Dy$_9$B$_5$S$_{21}$ [R3] | a photodiode's simulation (drift-diffusion, with HSE06's gap and AMSET on r²SCAN's bands) | photodiode bandwidth: 0.38 GHz | bandwidth-efficiency product: 0.38 GHz | saturation current density: 41.1 A/cm² | quantum efficiency at 355 nm: 100 %
BaGe4O9 [P321], wavelength: 193, thickness: 2000, diameter: 50, bias: 3, gap: HSE06, bands: semilocal, shift: 0.98 | a photodiode's simulation (drift-diffusion from r²SCAN and HSE06, with an input set by hand) (remark: with an input set by hand) | photodiode bandwidth: 0.24 GHz | quantum efficiency at 193 nm: 85 % | bandwidth-efficiency product: 0.20 GHz | saturation current density: 99.1 A/cm²
BaSr$_2$O$_3$ [P-3m1], wavelength: 248, thickness: 2000, diameter: 80, bias: 5, gap: G0W0, bands: semilocal | a photodiode's simulation (drift-diffusion, with G0W0's gap and AMSET on r²SCAN's bands) | photodiode bandwidth: 2.53 GHz | quantum efficiency at 248 nm: 100 % | bandwidth-efficiency product: 2.53 GHz | saturation current density: 491.0 A/cm²
Ba3OTe2 [Pnma] | a photodiode's simulation (drift-diffusion, with HSE06's gap and AMSET on r²SCAN's bands) | photodiode bandwidth: 1.17 GHz | bandwidth-efficiency product: 1.17 GHz | saturation current density: 94.3 A/cm² | quantum efficiency at 248 nm: 100 %